Computed values

crystal & space group & system & theory & remark & γ_surf [J/m²] \\
\hline
Ga3PAs2 & C2221 & (110) surface, 15.9 Å film & r²SCAN & - & 1.2 \\
PtV4 (10-11) surface & R-3m, #166 & slab thickness = 10.5 Å & MEAM (force field) & - & 2.8 \\
tetragonal germanium monophosphide (110) surface & - & slab thickness = 10.0 Å & HSE & doubtful: it includes the strain energy of another functional's geometry & 0.6 \\
Zn4Ni2Y (101) surface & I4/mmm, #139 & slab thickness = 11.7 Å & r²SCAN+rVV10 & - & 1.9 \\